w-boron nitride in P6<sub>3</sub>mc, No. 186, +2.25% [1-100]/[11-20] shear strain by HISS => softest optical mode frequency at q = 0 (negative if unstable) 500.0 cm⁻¹
In2Al3As3P2 in Imm2, at 6 GPa by r²SCAN => softest optical mode frequency at q = 0 (negative if unstable) 50.08 cm⁻¹, average high-frequency dielectric constant 8.564, zero-frequency electronic refractive index (directional average) 2.926